According to BEEF-vdW on rev-vdW-DF2 geometries, an ordered monolayer of the alcohol C12H26O (R-OH → RO* + H*, R = dodecyl, H* on a surface anion) on unpassivated (110) face of rutile-structured TiO₂ (2.61 molecules per nm², 1 per cell) (remark: this kind of calculation missed its lab check; sensitive to the slab's thickness; such changes were mostly too negative) has a coating-induced vacuum level shift without band bending of -1.22 eV.
At the r2SCAN on HSE06 geometries level, S on Ge's site next to a vacancy of Ge in diamond-cubic Ge [Fd-3m] (at the measured lattice, charge -1, spin 1/2, about Cs symmetry, nucleus: Ge with 4 Ge at 2.45 to 2.46 Å, 4.28 Å from the atom with the most spin, mean of 2 alike) (remark: probably depends on the cell's size; sensitive to the k-mesh) shows a site spin magnetisation (Voronoi-cell integration) of 0.021 electrons.
According to HSE06 on r2SCAN geometries, Ti-doped 3C-SiC (F-43m) with 6.25% of the C sites substituted (3.0×10²¹ cm⁻³) (periodic array of neutral dopants, at the undoped r2SCAN lattice, site symmetry 3m, no spin-orbit coupling) (remark: not checked against measurements; the valence band edge is ill-defined) has a computed mean energy of the second-lowest Ti d level in the gap (above the valence band edge) of 1.95 eV, a computed bottom of the second-lowest Ti d level in the gap (above the valence band edge) of 1.86 eV, a computed top of the second-lowest Ti d level in the gap (above the valence band edge) of 2.06 eV, a filling of the second-lowest Ti d level in the gap of 100 % and a share on Ti of the second-lowest Ti d level in the gap of 47 %.
At the DFT-r2SCAN level, SiC (silicon carbide) [F-43m] (in tension along [221], other stresses relaxed) shows a separation of the silicon–carbon neighbours most extended by the load at 12.5% applied tensile strain of 2.089 Å, a separation of the silicon–carbon neighbours most extended by the load at 15% applied tensile strain of 2.149 Å, a separation of the silicon–carbon neighbours most extended by the load at 17.5% applied tensile strain of 2.234 Å, a separation of the silicon–carbon neighbours most extended by the load at 18.1% applied tensile strain of 2.255 Å, a separation of the silicon–carbon neighbours most extended by the load at 18.8% applied tensile strain of 2.284 Å and a separation of the silicon–carbon neighbours most extended by the load at 20% applied tensile strain of 2.341 Å.